{"compound": "amorphous InGaZnO4 (cooled at 3 K/ps)", "system": "O atom (bonded to 1 In, 1 Ga and 2 Zn; 3.26 Å from the defect) at interstitial H (charge -1; as H on metal; nearest metals Zn at 1.8 Å, In at 1.9 Å, Zn at 2.5 Å, In at 3.4 Å and Zn at 3.5 Å)", "method": "r2SCAN meta-GGA", "remark": "not checked against measurements; a learned potential made the glass; usually not the lowest form at this charge; includes a lasting rearrangement of the glass; without the cell's charged background, about 0.2 eV higher per unit of positive charge; with the core hole its sign may differ", "initial-state O 1s binding-energy shift (relative to its element's mean in the defect-free film) [eV]": 0.59, "initial-state O 1s binding-energy shift (relative to the same atom without the defect) [eV]": 0.20}